crystal & system & functional & remark & activation energy for molecular desorption from the Arrhenius equation at 250 °C [eV] & log10 k$_{des}$ (k$_{des}$ in s⁻¹) for desorption of the intact molecule at 150 °C & log10 k$_{des}$ (k$_{des}$ in s⁻¹) for desorption of the intact molecule at 250 °C & log10 k$_{des}$ (k$_{des}$ in s⁻¹) for desorption of the intact molecule at 350 °C \\
\hline
clean copper (111) surface & RuO4 adsorbed on a full inhibitor layer of isopropanol (bound by iPrOH → C3H7O* + ½ H2; 3.4 per nm²), in-plane cell area 1.48 nm² & transition-state theory on rev-vdW-DF2//r2SCAN+rVV10 & not checked against measurements; the inhibitors move aside, over an unknown barrier; with estimated vibrations & 2.57 & -13.7 & -7.8 & -3.8 \\
amorphous HfO2 with 6.7 OH per nm² & tris(cyclopentadienyl)lanthanum adsorbed on a full inhibitor layer of aniline (bound by aniline + OH* → C6H6N* + H2O; 4.2 per nm²), 1.19 nm² cell & transition-state theory on rev-vdW-DF2//r2SCAN+rVV10 & not checked against measurements; one patch of a glass that a learned potential made; with estimated vibrations & 0.65 & 9.8 & 11.3 & 12.3 \\